First-principles data

TiCr$_2$S$_6$ (C2/m) / r2SCAN+rVV10 (remark: doubtful: it includes the strain energy of another functional's geometry) / ΔH$_f$: -1.06 eV per atom
Hf$_3$ZrSe$_6$ (R$\bar{3}$) / r²SCAN / ΔH$_f$: -1.48 eV per atom